Simulation summary

Calculations on Ti5Sc2Mg2O2N7 (I4/mmm, tetragonal) with r²SCAN+rVV10 yield a density of 4.77 g/cm³, an energy above competing phases of 36 meV/atom, a cohesive energy of 6.48 eV/atom and a states at Fermi level of 0.23 per eV per atom.

Calculations on ScLi3Cl6 (P6_3/mcm, hexagonal) with r²SCAN+rVV10 yield a density of 2.29 g/cm³, an energy above competing phases of 21 meV/atom and a cohesive energy of 3.95 eV/atom.